Simulation summary

- p(2×2)-O/Ir(111) (0.25 ML, fcc hollow), surface Ir atom (bonded to 9 Ir, and to F of the adsorbate; 1.2 Å below the adsorbate-free surface's top heavy atom; one of 2 alike) beside reacted F2 (split into 2 × F (on Ir)), coverage 0.98 × 10¹⁴ cm⁻²: RPBE ΔSCF on r²SCAN+rVV10 geometries (remark: its lab check passed, but had no case like this; other products may be lower) binding energy E_b of the iridium 4f7/2 level with respect to the Fermi energy after calibration to one experimental line 60.83 eV, XPS chemical shift of Ir 4f7/2 from the substrate component 0.02 eV